We ran MS0 on the (010) surface of MgZnSe2 (Pmc21) (14.2 Å film) (remark: doubtful: it includes the strain energy of another functional's geometry) and found that its surface energy is 0.48 J/m².
We ran DFT (r2SCAN) on intermetallic Co2Pt6Ni (Fmmm) and found that its net magnetic moment is 0.80 μB per atom.
We ran hybrid DFT (HSE06) on the point defect V_Si[0] (site 5 of 5) in GeSi5 (P-6m2) (simulation box of 48 atoms) (remark: doubtful: the cell, or its vacuum, may be too small for this result) and found that its mean outward shift of the defect site's first shell of neighbours is 0.199 Å and its largest shift of a host atom is 0.864 Å.
When a sheet of Ag2TeI6 (P-31m) (1L) is calculated with HSE06+D3, the calculated band gap is 2.50 eV.
When a sheet of Ti2PSe2 (R-3m) (1L) is calculated with r2SCAN+rVV10 (remark: doubtful: it includes the strain energy of another functional's geometry), the formation energy is -1.25 eV per atom.
We ran DFT (r2SCAN) on the (11-20) surface of Zr2Ti2CN3 (R3m) (4.7 Å film) and found that its calculated band gap is 0.00 eV.
When the point defect Zr_Ca (site 3 of 3) in 5H-CaAlSi (sublattice concentration 1/15) is calculated with vdW-DF2, the density of states within about 0.4 eV of the Fermi level is 0.322 states/eV per atom.
We ran hybrid DFT (HSE06) on the (110) facet of intermetallic V3PdCu (I4mm) (8.5 Å thick layer) (remark: doubtful: it includes the strain energy of another functional's geometry) and found that its surface energy is 2.20 J/m².
We ran hybrid DFT (HSE06) on the (110) facet of intermetallic MnFeCoPd (P4mm) (5.8 Å thick layer) (remark: doubtful: it includes the strain energy of another functional's geometry) and found that its surface energy is 1.33 J/m².
We ran hybrid DFT (HSE06) on the (100) facet of copper indium antimonide (Cu2In2Sb) (C2/m) (17.2 Å thick layer) and found that its work function is 4.03 eV.
When the point defect V_Cl[0] (3-fold site) in PbCl2-type EuCl2 (simulation box of 24 atoms) is calculated with hybrid DFT (HSE06), the calculated gap between filled and empty levels is 1.224 eV, the net spin moment of the cell is 57 μB and the largest spin moment on one atom is 6.976 μB.
We ran hybrid DFT (HSE06) on the (110) facet of intermetallic Au2CuSn4 (C2/m) (7.7 Å thick layer) (remark: doubtful: it includes the strain energy of another functional's geometry) and found that its surface energy is 0.64 J/m².
We ran N12 on the (010) facet of intermetallic Lu2Pt (Pnma) (9.2 Å thick layer) and found that its density of states within about 0.2 eV of the Fermi level is 0.939 states/eV per atom.
We ran HSE06+D3(BJ) on Nb2MoS5Se (Cm) and found that its calculated band gap is 0.00 eV.
We ran hybrid DFT (HSE06) on the point defect Y_Au in A15 V3Au (sublattice concentration 1/8) and found that its density of states within about 0.4 eV of the Fermi level is 0.754 states/eV per atom.
We ran r2SCAN+D3(BJ) on ordered Mo0.5W0.5Te2 (Pmn21) and found that its formation energy is -0.20 eV per atom.